Computed values

formula; space group; functional; calculated band gap [eV]
CoMn₂Ti₃(PO₄)₆; P1; HSE; 2.53
Zr₂CuAu; P4mm; r²SCAN; 0.00